We ran r²SCAN+U on WO3 in P21/c and found that its B_0 is 48 GPa.